Simulation summary

Q: What does r2SCAN ΔSCF on r2SCAN+rVV10 geometries give for a Cl atom (bonded to Hf; accepting an H bond from O; one of 4 alike) of intact adsorbed HfCl4 on amorphous SiO2 with 4.1 OH per nm² (coverage 0.69 per nm²) (remark: not checked against measurements; one small patch, and a learned potential made the glass; the surface is metastable, as it has a lower form)?
A: The Cl 2p3/2 binding energy minus that of Cl bonded to Hf in gaseous HfCl$_{4}$ is -1.96 eV, the initial-state contribution to the chlorine 2p3/2 chemical shift from chlorine bonded to hafnium in HfCl$_{4}$ vapour is -1.16 eV and the core-hole screening part of the Cl 2p3/2 CLS relative to Cl bonded to Hf in an isolated HfCl$_{4}$ molecule is -0.80 eV.

Task: estimate the r2SCAN ΔSCF on r2SCAN+rVV10 geometries result for a Cl atom (in Cl3Hf; bonded to Hf) of the adsorbed product of the step HfCl4 → HfCl3* + Cl* on (2×2)-O_hcp/Ru(0001) at θ_O = 0.25 (0.99 nm⁻² coverage) (remark: not checked against measurements; the product may have lower forms).
Answer: Cl 2p3/2 binding energy shift relative to Cl bonded to Hf in gas-phase HfCl$_{4}$ (work function of the adsorbate-free surface added) -2.84 eV, Cl 2p3/2 binding-energy shift excluding final-state relaxation, relative to Cl bound to Hf in gaseous HfCl$_{4}$ and aligned to the vacuum level by adding the adsorbate-free work function -0.97 eV and screening term in ΔE$_{B}$(Cl 2p3/2) relative to Hf-bound Cl in HfCl$_{4}$(g), with the adsorbate-free work function φ added to the Fermi-referenced E$_{B}$ -1.87 eV

Q: What does PBEsol ΔSCF on r2SCAN+rVV10 geometries give for a Cl atom (in Cl3Zr; bonded to Zr; accepting an H bond from O; Cl-Zr 2.42 Å; one of 2 alike) of the adsorbed product of the step O-H* + ZrCl4 → O-ZrCl3* + HCl on hydroxylated α-Al2O3(0001), with 15.3 bridging OH per nm² (coverage 0.73 per nm²) (remark: not checked against measurements; the product may have lower forms)?
A: The Cl 2p3/2 binding energy minus that of Cl bonded to Zr in gaseous ZrCl$_{4}$ is -3.19 eV.

Q: What does r2SCAN ΔSCF on r2SCAN+rVV10 geometries give for a Cl atom (bonded to Si, and to Hf of the surface) of intact adsorbed SiCl4 on amorphous HfO2 with 6.7 OH per nm² (coverage 0.84 per nm²) (remark: not checked against measurements; one small patch, and a learned potential made the glass; at best metastable, as a reacted form is lower)?
A: The Cl 2p3/2 binding energy minus that of Cl bonded to Si in gaseous SiCl$_{4}$ is -3.61 eV, the initial-state contribution to the chlorine 2p3/2 chemical shift from chlorine bonded to silicon in SiCl$_{4}$ vapour is -2.10 eV and the core-hole screening part of the Cl 2p3/2 CLS relative to Cl bonded to Si in an isolated SiCl$_{4}$ molecule is -1.51 eV.

Task: estimate the PBEsol ΔSCF on r2SCAN+rVV10 geometries result for a Cl atom (bonded to Si of the surface) of reacted Si2Cl6 (split into Cl5Si2 (on Si) and Cl (on Si)) on Si(100)-p(2×2) (clean, buckled dimers) (0.85 nm⁻² coverage) (remark: not checked against measurements; other products may be lower).
Answer: Cl 2p3/2 binding energy minus that of Cl bonded to Si in gaseous Si$_{2}$Cl$_{6}$ -2.47 eV